Compound; Space group; System; Theory; Remark; Result
isolated neutral S–Ag atom pair; -; lowest electronic state found, relative to the separate atoms; scalar-relativistic LDA; not checked against measurements; "interaction energy (0.6 Å apart) 786.8 eV; interaction energy (0.7 Å apart) 477.9 eV; interaction energy (0.8 Å apart) 285.8 eV; interaction energy (0.9 Å apart) 170.4 eV; interaction energy (1 Å apart) 103.5 eV; interaction energy (1.1 Å apart) 63.81 eV"
(benzene)(1,3-cyclohexadiene)ruthenium adsorbed on β-Si3N4(0001) with 6.0 NH2 and 6.0 NH per nm²; -; coverage 0.67 per nm², intact; r²SCAN+rVV10; -; "shortest nonbonded distance from adsorbate Ru to surface H 3.24 Å; largest change in Ru-C bond length on adsorption -0.033 Å; largest change in C-C bond length on adsorption -0.015 Å"
Al(CH3)I/Mo(110); -; -; rev-vdW-DF2; "an adsorbate has partly split; a pose with a barely broken bond is lower; some starts fell apart, so it may be short-lived"; "shortest bond from adsorbate Al to surface Mo 2.64 Å; shortest bond from adsorbate I to surface Mo 2.80 Å; Al-C bond length within the adsorbate 1.97 Å; C-H bond length within the adsorbate 1.10 Å; Al-I bond length within the adsorbate 3.22 Å"
Zr5CSb3; P63/mcm, #193; r2SCAN structure; HSE06; -; "product ρλ of resistivity and mean free path (constant mean free path, along a) 35.7 ×10⁻¹⁶ Ω m²; product ρλ of resistivity and mean free path (constant mean free path, along c) 19.0 ×10⁻¹⁶ Ω m²; product ρλ of resistivity and mean free path (constant mean free path, from the conductivity's mean over directions) 27.6 ×10⁻¹⁶ Ω m²"
wurtzite AlN co-doped with Mg (12.5% of cation sites) and Zr (12.5% of cation sites); -; stress-free, one quasi-random Al36Mg6Zr6N48 cell; r2SCAN; the same calculation in r2SCAN+rVV10 missed its lab check; "optical permittivity perpendicular to c 4.73; optical permittivity along c 4.98"
alpha-quartz SiO2; P3221, #154; F dopant on an O site, net spin 1 μB at charge 0 and 0 μB at charge -1, in a metastable form at charge 0; HISS; "one charge is never the lowest (negative U); it has rearranged away from the named sites; such values missed their lab check"; "vertical emission energy if radiative (electron capture at charge 0) 0.27 eV; vertical photoionization energy (electron release from charge -1) 6.56 eV; vertical emission energy if radiative (hole capture at charge -1) 2.41 eV; vertical photoionization energy (hole release from charge 0) 8.71 eV"
zinc blende AlN with B on 8.33% of the cation sites and Lu on 8.33% of the cation sites; -; stress-free, one quasi-random Al40B4Lu4N48 cell; PBEsol; not checked against measurements; lattice constant a 4.375 Å
ZrB2; P6/mmm, #191; diffusion of interstitial H; RPBE on rescaled r²SCAN geometries; not checked against measurements; "migration barrier for diffusion within the (001) plane (without zero-point energy) 0.47 eV; migration barrier for diffusion within the (001) plane (with zero-point energy from r2SCAN) 0.43 eV"
a free-standing (0001) film of 10 cation layers cut from wurtzite (P63mc) AlN; -; 2×2 cell, with 3 × (OH⁻ added on the positive face and H⁺ added on the negative face) per 33 Å² cell; PBEsol on r²SCAN+rVV10 geometries; "not checked against measurements; sensitive to the arrangement of H"; vacuum level at the polarization's positive face minus that at its negative face 2.64 eV
reaction Pt(CH3C(O)CHC(CH2)O)* → Pt* + CH3C(O)CHC(CH2)O* on Si-terminated PtSi(011) (axes b < a < c); -; -; harmonic transition-state theory on rev-vdW-DF2; this method missed its lab check on barriers; "log10 of the forward rate constant in s⁻¹ (200 °C) 9.8; log10 of the forward rate constant in s⁻¹ (300 °C) 10.3; log10 of the forward rate constant in s⁻¹ (400 °C) 10.6; log10 of the backward rate constant in s⁻¹ (300 °C, per site at unit coverages) 9.3"
the gas-phase dissociation GeMeEt⁻ → GeEt + CH3⁻; -; -; ωB97M-V//ωB97X-D3(BJ); not checked against measurements; dissociation energy at 0 K 3.20 eV
polar orthorhombic (Pca21) Hf0.5Zr0.5O2 with Y on 18.8% of the cation sites and compensating vacancies on 4.69% of the O sites; -; stress-free, one quasi-random Hf13Zr13Y6O61 cell, single domain, axis 1 the long one and 3 along the polarization as counted from fluorite; r2SCAN; "not checked against measurements; the polar phase is strongly distorted; a more distorted form of the stress-free polar phase is lower; functionals disagree widely"; "piezoelectric constant d33 -1.1 pm/V; piezoelectric constant d33,f of a clamped film (along c) -1.70 pm/V"